Simulation summary

| Crystal | Case | Method | Remark | Fermi level above the amorphous In3GaZn2O8 VBM at which charge states +1 and 0 have equal formation energy [eV] |
|---|---|---|---|---|
| near-interface N_O in an a-HfO2/a-In3GaZn2O8 stack | at a depth of 0.5 Å in amorphous HfO2 from interface 1, with 2 Hf, 1 In and 1 Zn nearest neighbors | DFT (r2SCAN) | one site in one model; a metastable level in HSE06; includes a wider rearrangement of the stack; the same calculation in HSE06 missed its lab check | 0.60 |